Simulation summary

When rhombohedral ZnSiAs2 [R3m, No. 160] (-1% biaxial strain parallel to (11-20)) is calculated with SG4, the mean density of states in a window of roughly ±0.2 eV centred on E_F is 0.149 states/eV per atom, the E_strain is 1.566 meV/atom and the average in-plane stress (σ_xx + σ_yy)/2 (tensile > 0) is -1.087 GPa.

We ran HSE06 on orthorhombic MnCo2Sn3 [Cmmm, No. 65] (+2% equibiaxial strain in (100), other strain components zero) (remark: doubtful: it relaxed to a cell whose proportions differ from the given one's by over 8%) and found that its mean density of states in a window of roughly ±0.2 eV centred on E_F is 0.272 states/eV per atom, its spin polarization P close to the Fermi level is 28.38 %, its maximum local spin moment is 4.087 μB, its E_strain is 7.422 meV/atom and its average in-plane stress (σ_xx + σ_yy)/2 (tensile > 0) is 2.919 GPa.

We ran r²SCAN on rhombohedral In4Se3 [R-3m, No. 166] and found that its mean density of states in a window of roughly ±0.2 eV centred on E_F is 0.395 states/eV per atom.

When VTa2B2 [P4/mbm] (on the lattice of VMo2B2) is calculated with PBEsol, the mean density of states in a window of roughly ±0.2 eV centred on E_F is 0.299 states/eV per atom.

When Mn2CoSn [F-43m] is calculated with HSE03, the mean density of states in a window of roughly ±0.2 eV centred on E_F is 0.458 states/eV per atom, the spin polarization P close to the Fermi level is -42.65 % and the maximum local spin moment is 4.035 μB.

When cubic Ni3AgN [Pm-3m, No. 221] (-1.5% biaxial strain parallel to (001)) is calculated with r2SCAN+rVV10, the mean density of states in a window of roughly ±0.2 eV centred on E_F is 0.703 states/eV per atom, the spin polarization P close to the Fermi level is -48.76 % and the maximum local spin moment is 0.366 μB.

We ran PBEsol on rhombohedral Pd3TeSe5 [R3, No. 146] and found that its mean density of states in a window of roughly ±0.2 eV centred on E_F is 0.439 states/eV per atom.

When tetragonal Y2AgGa [P4/mmm, No. 123] (in the Y2CuGa lattice) is calculated with PBEsol, the mean density of states in a window of roughly ±0.2 eV centred on E_F is 0.701 states/eV per atom, the avg. Fermi velocity v_F is 3.350 10⁵ m/s, the ħω_p (directional average) is 3.647 eV, the intraband plasma energy for polarisation parallel to the basal plane is 3.647 eV, the bare c-axis plasma frequency ω_p,c is 3.646 eV and the product of resistivity and electron mean free path, averaged over directions is 16.19 10⁻¹⁶ Ω m².

We ran r2SCAN+D3(BJ) on monoclinic Ga2Sb2SeSTe4 [P2/m, No. 10] (remark: doubtful) and found that its mean density of states in a window of roughly ±0.2 eV centred on E_F is 0.386 states/eV per atom.

We ran r²SCAN on tetragonal Pd2AuCu3 [P4/mmm, No. 123] and found that its mean density of states in a window of roughly ±0.2 eV centred on E_F is 0.259 states/eV per atom, its ħω_p (directional average) is 5.849 eV, its intraband plasma energy for polarisation parallel to the basal plane is 5.875 eV, its bare c-axis plasma frequency ω_p,c is 5.795 eV, its product of resistivity and electron mean free path, averaged over directions is 12.96 10⁻¹⁶ Ω m² and its product of resistivity and electron mean free path in the ab plane is 12.34 10⁻¹⁶ Ω m².

When Ti4AuZn [P4/mmm] (on the lattice of Ti4NiZn) is calculated with HSE06, the mean density of states in a window of roughly ±0.2 eV centred on E_F is 0.437 states/eV per atom.

When rhombohedral LaScS2 [R3m, No. 160] is calculated with rSCAN, the mean density of states in a window of roughly ±0.2 eV centred on E_F is 0.327 states/eV per atom.

When orthorhombic Ca2Co2BSi [Immm, No. 71] (-1% biaxial strain parallel to (100)) is calculated with LDA, the mean density of states in a window of roughly ±0.2 eV centred on E_F is 0.475 states/eV per atom, the E_strain is 1.582 meV/atom and the average in-plane stress (σ_xx + σ_yy)/2 (tensile > 0) is -1.530 GPa.

When CrRh [Pmma] is calculated with HSE06, the mean density of states in a window of roughly ±0.2 eV centred on E_F is 0.832 states/eV per atom and the avg. Fermi velocity v_F is 4.347 10⁵ m/s.

We ran HSE06 on orthorhombic GeMo3C3Sn [Amm2, No. 38] and found that its mean density of states in a window of roughly ±0.2 eV centred on E_F is 0.214 states/eV per atom.

When hexagonal VPdGe [P-62m, No. 189] is calculated with HISS (remark: not the ground state), the mean density of states in a window of roughly ±0.2 eV centred on E_F is 0.337 states/eV per atom, the spin polarization P close to the Fermi level is 20.04 % and the maximum local spin moment is 2.394 μB.

We ran PBEsol on hexagonal Ti3Ga [P6_3/mmc, No. 194] (in the Ti3Sn lattice) and found that its mean density of states in a window of roughly ±0.2 eV centred on E_F is 1.013 states/eV per atom.

When tetragonal MgLaPtGe2 [I-4m2, No. 119] is calculated with PBEsol+SOC, the mean density of states in a window of roughly ±0.2 eV centred on E_F is 0.250 states/eV per atom.

We ran BEEF-vdW on orthorhombic ZrVW [Imma, No. 74] and found that its mean density of states in a window of roughly ±0.2 eV centred on E_F is 1.228 states/eV per atom.

We ran r²SCAN on hexagonal Li5Ni [P-62m, No. 189] and found that its mean density of states in a window of roughly ±0.2 eV centred on E_F is 0.360 states/eV per atom.

We ran r²SCAN on cubic RhAl3 [Pm-3n, No. 223] and found that its mean density of states in a window of roughly ±0.2 eV centred on E_F is 0.155 states/eV per atom and its ΔE relative to P63/mmc is 64.02 meV/atom.

When trigonal Nb2W3C2N3 [P3m1, No. 156] is calculated with r²SCAN, the mean density of states in a window of roughly ±0.2 eV centred on E_F is 0.191 states/eV per atom.

We ran LDA on hexagonal La2PtPdP2 [P-6m2, No. 187] (+2% biaxial strain parallel to (0001)) and found that its mean density of states in a window of roughly ±0.2 eV centred on E_F is 0.300 states/eV per atom, its E_strain is 11.16 meV/atom and its average in-plane stress (σ_xx + σ_yy)/2 (tensile > 0) is 4.740 GPa.

We ran AM05 on monoclinic NiNb [P2_1/m, No. 11] and found that its mean density of states in a window of roughly ±0.2 eV centred on E_F is 1.081 states/eV per atom and its avg. Fermi velocity v_F is 2.990 10⁵ m/s.